We ran DFT (r2SCAN) on Cu_Si at the CoSi2(111)/β-Si3N4(0001) coincidence interface (Si-terminated CoSi2) (one solute atom per 0.49 nm², matched at 4:1 surface cells, rotated by 0°, Si3N4 strained by -1.2% and -1.2%) (remark: not checked against measurements; an idealized interface, with no sites tried inside the Si3N4; the fracture surfaces are metastable) and found that its E_FS^seg, bulk CoSi2 substitutional site to CoSi2 fracture surface (negative if bound) is -0.13 eV.
We ran DFT (r2SCAN) on Cl (Si site) at the Si-term. CoSi2(111)/Si-term. 3C-SiC(111) coincidence interface (one solute atom per 1.10 nm², matched at 9:13 surface cells, rotated by 13.9°, SiC strained by 1.5% and 1.5%) (remark: not checked against measurements; an idealized interface, with no sites tried inside the SiC; includes a transfer of charge that parted faces wouldn't have) and found that its bulk-to-surface segregation energy (substitutional in CoSi2 to the SiC fracture face, negative when the surface is preferred) is -4.67 eV.
We ran r2SCAN+rVV10 on Cl substituting for Si at the coincidence interface of Si-terminated CoSi2(111) with two sheets of graphene (one solute atom per 1.10 nm², matched at 3:7 surface cells, rotated by 10.9°, graphene strained by 0.1% and 0.1%) (remark: not checked against measurements; an idealized interface, with no sites tried inside the graphene) and found that its E_FS^seg, bulk CoSi2 substitutional site to CoSi2 fracture surface (negative if bound) is -3.57 eV.
We ran DFT (r2SCAN) on Si substituting for Co at the coincidence interface of Si-terminated CoSi2(111) with bcc Ta(110) (one antisite atom per 1.22 nm², matched at 5:8 surface cells, rotated by 24.7°, Ta strained by 0.5% and -1.5%) (remark: not checked against measurements; an idealized interface, with no sites tried inside the Ta; the conductor would break within itself first) and found that its free-surface segregation energy from a substitutional site in bulk CoSi2 (negative if bound) (antisite atom on the Ta fracture surface) is -1.07 eV.